CsRbNa2S2 (No. 99), Na-site Cd, 1 in 8 by DFT-HSE06 → substitution energy 2.2 eV
Fe3PtPd2 (No. 47) by PBEsol+DMFT → theoretical band gap 0.0 eV
Zr4Ag (No. 87), (101) surface, 10.7 Å film by DFT-r2SCAN → density of states within about 0.2 eV of the Fermi level 1.132 states/eV per atom
Li3Ba2NbN4 (No. 15), (001) surface, 14.3 Å film by r2SCAN+SOC → ionization energy 3.1 eV
In2GaAl3As6 (No. 157), neutral Al antisite on the As site (next to 1 Al, 1 Ga and 2 In), 36-atom cell by DFT-PBEsol (remark: doubtful) → net spin moment of the cell 0.244 μB, largest spin moment on one atom 0.029 μB
SrAuBiSe3 (No. 11) by DFT-HSE06 (remark: doubtful: it includes the strain energy of another functional's geometry) → energy of formation -0.9 eV/atom
YTaGe (No. 129), (100) surface, 4.0 Å film by vdW-DF3-opt1 → density of states within about 0.2 eV of the Fermi level 1.223 states/eV per atom
Ca2Mg10Al3Ga (No. 5) by DFT (LDA) → density of states within about 0.4 eV of the Fermi level 0.342 states/eV per atom